Crystal	Space group	Method	Remark	net magnetization [μB per atom]
RbHgCl3	#123	r2SCAN+rVV10	-	0.00
NaBaNiH3	#194	DFT-r2SCAN	-	0.00
KNi4Be2As2	P4/mmm	DFT-r2SCAN	-	0.00
Na4P2S7	#42	r2SCAN+rVV10	-	0.00
HoNi2Ge2	#139	DFT-r2SCAN	4f moments left out	0.00
Na2NbO2	#194	DFT-r2SCAN	-	0.00
Zn2GaPN4	#82	DFT-r2SCAN	-	0.00
Zn2(OH)4·3H2O	#5	DFT-r2SCAN	-	0.00